compound  symmetry  case  theory  remark  γ$_{surf}$ [J/m2]
YAgSe$_2$ (11$\bar{2}$0)  No. 156  t$_{film}$ = 6.2 Å  PET-OMAD-S+D3(BJ) (machine-learned potential)  -  0.90
tetragonal copper cadmium germanium selenide (1 0 0)  -  t$_{film}$ = 5.7 Å  PET-MAD-S 1.6 (machine-learned potential)  -  0.65
GeSi$_3$C$_3$Sn (11$\bar{2}$0)  No. 156  t$_{film}$ = 6.7 Å  LDA  -  1.15
LiFeP  P4/nmm  (100) surface, 9.1 Å film  r²SCAN  doubtful: it includes the strain energy of another functional's geometry  1.78
zincblende mercury selenide (1 1 0)  -  t$_{film}$ = 20.0 Å  PBE  -  0.14
barite-type KO$_4$Cl (0 0 1)  -  t$_{film}$ = 11.2 Å  PBE+D3  doubtful: it includes the strain energy of another functional's geometry  0.24
Al$_3$PAsSb (0 1 0)  No. 8  t$_{film}$ = 6.1 Å  LDA  doubtful: it includes the strain energy of another functional's geometry  0.89
aluminum sulfide (0001)  No. 167  t$_{film}$ = 8.2 Å  WC  doubtful: it includes the strain energy of another functional's geometry  0.14
ZnHgTe$_2$ (11$\bar{2}$0)  No. 160  t$_{film}$ = 4.5 Å  PBEsol+D3(BJ)  doubtful: it includes the strain energy of another functional's geometry  0.45
Rh$_3$Co$_2$Al$_5$ (1 0 0)  No. 12  t$_{film}$ = 18.0 Å  r²SCAN  doubtful: it includes the strain energy of another functional's geometry  2.41
Y$_2$AlSi$_2$ (1 0 0)  No. 71  t$_{film}$ = 4.1 Å  r²SCAN  doubtful: it includes the strain energy of another functional's geometry  1.35
InGaN$_2$ (11$\bar{2}$0)  No. 166  t$_{film}$ = 6.3 Å  r²SCAN  -  1.52
VSi  Amm2  (010) surface, 10.5 Å film  revPBE  doubtful: it includes the strain energy of another functional's geometry  1.97
beta-copper(I) chloride (11$\bar{2}$0)  -  t$_{film}$ = 5.7 Å  PET-OMAD-S+D3(BJ) (machine-learned potential)  -  0.24
Sn$_2$SSe (11$\bar{2}$0)  No. 166  t$_{film}$ = 8.3 Å  optB86b-vdW  doubtful: it includes the strain energy of another functional's geometry  0.38
VNbO$_4$ (1 0 0)  No. 113  t$_{film}$ = 7.1 Å  MACE-MPA-0 (machine-learned potential)  -  0.94